Computed values

Compound & Space group & Case & Method & Remark & γ_surf [J/m2] \\
\hline
AuNaTe(11-23) slab & P63/mmc & - & r²SCAN & - & 0.24 \\
Cr2CeSi2C(1 1 3) slab & P4/mmm & - & r²SCAN & - & 1.68 \\
Cd3Tb(11-20) slab & P63/mmc & - & r²SCAN & perhaps lowered by a distortion & 0.93 \\
Na7Cd5 & C2/m & (11-1) surface & r2SCAN+rVV10 & perhaps lowered by a distortion & 0.46 \\
calcium metagermanate perovskite(1 1 1) slab & Pnma & - & r²SCAN & - & 1.19 \\
Ga2Pd2Mg7(3 1 -1) slab & C2/m & - & r²SCAN & - & 0.72 \\
CoFe6(02-27) slab & R-3m & - & r²SCAN & - & 2.57 \\
ZnHg2Se2S(1 1 0) slab & Cmc21 & - & r2SCAN+rVV10 & - & 0.34 \\